{"formula": "(11-20) AsCsZn surface", "sg": "P-6m2", "case": "thickness t = 8.4 Å", "xc": "PBEsol", "E_vac − E_CBM [eV]": 2.17}
{"formula": "ZnMoO4", "sg": "P2/c", "case": "(001) surface, 9.7 Å film", "xc": "HSE06", "E_vac − E_CBM [eV]": 4.24}
{"formula": "(110) Cu2MgS2Se2Si surface", "sg": "Fmm2", "case": "thickness t = 11.0 Å", "xc": "BEEF-vdW", "E_vac − E_CBM [eV]": 4.59}
{"formula": "(010) BaFeO5Sr2 surface", "sg": "Immm", "case": "thickness t = 5.8 Å", "xc": "PBEsol", "E_vac − E_CBM [eV]": 4.31}
{"formula": "(010) AsAuTe surface", "sg": "Pnma", "case": "thickness t = 9.0 Å", "xc": "mBEEF", "E_vac − E_CBM [eV]": 4.97}
{"formula": "HfZrS2Se2", "sg": "C2/m", "case": "sheet, 3 layers", "xc": "rVV10", "E_vac − E_CBM [eV]": 5.32}
{"formula": "(110) FrInO2 surface", "sg": "I-42d", "case": "thickness t = 20.2 Å", "xc": "r2SCAN+rVV10", "E_vac − E_CBM [eV]": 2.97}
{"formula": "SrAs", "sg": "P-6m2", "case": "(11-20) surface, 12.0 Å film", "xc": "r2SCAN+SOC", "E_vac − E_CBM [eV]": 2.58}
{"formula": "Ag2CdGeSeTe3", "sg": "Cm", "case": "(010) surface, 4.4 Å film", "xc": "r2SCAN", "E_vac − E_CBM [eV]": 3.98}
{"formula": "(11-20) CdSe2TeZn2 surface", "sg": "P3m1", "case": "thickness t = 4.2 Å", "xc": "HISS+SOC", "E_vac − E_CBM [eV]": 3.10}
{"formula": "NpSeO5", "case": "Sc substituting for Np in a sheet, 1 in 4", "xc": "r2SCAN", "E_vac − E_CBM [eV]": 6.89}
{"formula": "(11-20) BeTe2Zn surface", "sg": "P3m1", "case": "thickness t = 4.1 Å", "xc": "HLE17", "E_vac − E_CBM [eV]": 3.56}